Computed values

With r2SCAN+rVV10, we obtain for the (131) surface of BaCuInS3 (space group Cmcm) a surface formation energy of 0.7 J/m2.

With DFT-r2SCAN, we obtain for orthorhombic N$_2$TaTl (space group No. 61) (NM calculation) a calculated band gap of 2.1 eV.

With DFT-r2SCAN, we obtain for tetragonal Ge$_7$Mo$_2$Ni$_{16}$Ta$_4$ (space group No. 139) a shear elastic modulus of 85 GPa and a Young's modulus E of 225 GPa.

Calculations on tetragonal FeN$_2$Ti (space group No. 129) with DFT-r2SCAN yield a ΔH$_f$ of -1.0 eV per atom.

Calculations on monoclinic Hf$_9$Li$_3$N$_{11}$ (space group No. 10) with DFT-r2SCAN yield a V/N of 11 Å^3/atom.

With DFT-HSE06, we obtain for orthorhombic MgO$_6$Zn$_5$ (space group No. 31) a calculated min. direct gap of 2.92 eV, a mass density of 4.96 g/cm3 and an energy relative to the most stable decomposition products of 36 meV/atom.

Calculations on triclinic Hf$_6$O$_{13}$Sn (space group No. 2) with DFT-HSE06 yield a calculated min. direct gap of 3.39 eV.

Calculations on trigonal Sr$_2$(SO$_4$)$_2$·H$_2$O (space group No. 152) with DFT-r2SCAN yield a V/N of 13 Å^3/atom.

Calculations on the (11$\bar{1}$) face of monoclinic GaPt$_2$Si (space group No. 11) with DFT-r2SCAN yield a surface formation energy of 1.5 J/m2.

With the study of a defect in DD-RSH-CAM (with r2SCAN's lattice and size correction), we obtain for an interstitial H atom in tetragonal Li$_9$N$_5$W (space group No. 82) a depth of the hydrogen interstitial donor level below the conduction band edge, from DD-RSH-CAM of 1.36 eV, a DD-RSH-CAM acceptor ionisation energy of the defect, measured from the valence band edge of 3.41 eV, a distance of the deepest charge transition level from the closer band edge, calculated with DD-RSH-CAM of 1.36 eV and a formation energy of interstitial H⁺ with the Fermi level at the valence band maximum (DD-RSH-CAM, H$_2$ gas reference) of -2.42 eV.

With DFT-r2SCAN, we obtain for ZnAl6GeP8 (space group Cm) a magnetization M of 0.0 μB/atom.

Calculations on Rb2Pd2S3 (space group Fmmm) with r2SCAN+rVV10 yield a bulk modulus of 31 GPa.